Computed values

We ran r2SCAN+D4 on SrCa2Ga4 (Immm, #71) (under biaxial strain of +1.2% in the (001) plane) and found that its density of states within about 0.2 eV of the Fermi energy is 0.548 states/eV per atom, its E(ε) − E(0) is 2.202 meV per atom and its average in-plane stress (σxx + σyy)/2 (tensile > 0) is 0.979 GPa.
When Mn4BC (I422, #97) is calculated with r2SCAN meta-GGA, the density of states within about 0.2 eV of the Fermi energy is 1.079 states/eV per atom.
We ran r2SCAN+SOC on Ru2RhNiAl4 (Pmm2) (-3% uniaxial strain along [100]) (remark: doubtful: the average over energy may be far from the value at the Fermi level itself, and can even change the other way) and found that its density of states within about 0.2 eV of the Fermi energy is 0.221 states/eV per atom.
We ran PBEsol+SOC on SrZrSb (I4/mmm) and found that its density of states within about 0.2 eV of the Fermi energy is 0.987 states/eV per atom.
We ran DFT (PBEsol) on RuNiZnGa (F-43m, #216) and found that its density of states within about 0.2 eV of the Fermi energy is 0.390 states/eV per atom, its mean magnitude of the group velocity on the Fermi surface is 5.312 10⁵ m/s, its polycrystalline shear modulus in the Voigt-Reuss-Hill approximation is 80.77 GPa, its E_VRH is 213.4 GPa, its elastic constant C11 is 267.6 GPa and its elastic constant C12 is 164.6 GPa.
When BaBe2Sb2 (I4/mmm, #139) is calculated with SCAN, the density of states within about 0.2 eV of the Fermi energy is 0.059 states/eV per atom.
When Ti4C5 (I4/m, #87) is calculated with DFT-LDA, the density of states within about 0.2 eV of the Fermi energy is 0.379 states/eV per atom.
When CaRhCoP2 (I-4m2) (+4.5% shear strain between [110] and [001]) is calculated with DFT-LDA, the density of states within about 0.2 eV of the Fermi energy is 0.752 states/eV per atom, the spin polarization around the Fermi energy is 2.95 % and the highest spin moment of any atom is 0.463 Bohr magnetons.
When Cu2ZrAs2 (P-3m1, #164) is calculated with SG4, the density of states within about 0.2 eV of the Fermi energy is 0.169 states/eV per atom.
We ran DFT (PBEsol) on K2CdSnBi2 (P3m1, #156) (keeping the K2PbSnBi2 lattice) and found that its density of states within about 0.2 eV of the Fermi energy is 0.273 states/eV per atom.
We ran r2SCAN meta-GGA on BaPdInZn2 (I4mm, #107) (keeping the BaPdInSn2 lattice) and found that its density of states within about 0.2 eV of the Fermi energy is 0.646 states/eV per atom, its Drude ħω_p (rms average over x, y and z) is 3.858 eV, its intraband plasma frequency ωp (E ∥ ab) is 4.133 eV, its c-axis Drude plasma frequency is 3.238 eV, its direction-averaged ρλ is 18.20 10⁻¹⁶ Ω m² and its ab-plane ρ × λ is 15.09 10⁻¹⁶ Ω m².
When TiRh2Al3 (P4/mmm, #123) (under biaxial strain of +1.5% in the (001) plane) is calculated with r2SCAN meta-GGA, the density of states within about 0.2 eV of the Fermi energy is 0.371 states/eV per atom, the E(ε) − E(0) is 4.818 meV per atom and the average in-plane stress (σxx + σyy)/2 (tensile > 0) is 3.561 GPa.